r2SCAN predicts that the Ir2Ni (001) surface [I4/mmm] (21.6 Å thick layer) has a work function of 5.69 eV.

r2SCAN+rVV10 gives Hf substituting for Y in YPtP [P-6m2] (1 in 12) a density of states within about 0.4 eV of the Fermi level of 0.345 states/eV per atom.

r2SCAN+D3(BJ) predicts that Ca2AlNbO6 [P21/c] has a calculated band gap of 4.06 eV.

r2SCAN+SOC gives the neutral point defect H_i in TaWIr6 [P-6m2] (calculated in a cell of 24 atoms) a density of states within about 0.4 eV of the Fermi level of 0.439 states/eV per atom.